Computed values

KGaSi3O8 (P-1) by DFT-r2SCAN -> mean atoms-in-molecules (AIM) charge on K 0.90 e, mean atoms-in-molecules (AIM) charge on Ga 2.03 e, mean atoms-in-molecules (AIM) charge on Si 3.35 e, mean atoms-in-molecules (AIM) charge on O -1.62 e
Sr4GeP (#123) by DFT-r2SCAN -> N(EF) 0.34 per eV per atom
rubidium indium chromium oxide (RbInCr2O8) (#12) by DFT-r2SCAN -> mean Bader basin volume V_Bader of Rb 26.9 Å³, mean Bader basin volume V_Bader of In 11.4 Å³, mean Bader basin volume V_Bader of Cr 7.3 Å³, mean Bader basin volume V_Bader of O 17.5 Å³
zirconium vanadium tin carbide (Zr2V4Sn3C3) (#15) by DFT-r2SCAN -> electric field gradient Vzz at Zr 1.25 ×10²¹ V/m², quadrupole asymmetry parameter for zirconium 0.74, magnitude of the Zr quadrupole coupling constant 5.31 MHz, highest Zr NQR frequency 1.47 MHz
intermetallic ScPdGa3 (#221) by DFT-r2SCAN -> mean Bader basin volume V_Bader of Sc 11.4 Å³, mean Bader basin volume V_Bader of Pd 19.0 Å³, mean Bader basin volume V_Bader of Ga 17.5 Å³
C15H16AgN3O3S (#2) by r2SCAN+rVV10 -> density of states effective mass for electrons 4.9 mₑ, Nc at 300 K 2.7e+20 per cm³, spacing of the two lowest CBs 0.01 eV, hole effective mass mh* 6.0 mₑ, hole DOS effective mass 7.8 mₑ, valence-band effective DOS at 300 K 5.5e+20 per cm³
KGeSe3 (P-1) by r2SCAN+rVV10 -> energy above the convex hull 18 meV atom⁻¹, crystal binding energy relative to isolated atoms 3.31 eV per atom, ρ 4.01 g cm⁻³
LiCaMnH8 (I-4) by DFT-r2SCAN -> density of states effective mass for electrons 1.6 mₑ, Nc at 300 K 4.9e+19 per cm³, spacing of the two lowest CBs 1.86 eV, hole effective mass mh* 9.1 mₑ, hole DOS effective mass 17 mₑ, valence-band effective DOS at 300 K 1.7e+21 per cm³